* SnGe3O8 [Immm]: optB88-vdW mixing energy relative to GeO2 and SnO2 in the P42/mnm structure 38.07 meV atom⁻¹
* Sn3GeO8 [Immm, orthorhombic]: optB88-vdW mixing energy relative to GeO2 and SnO2 in the P42/mnm structure 32.59 meV atom⁻¹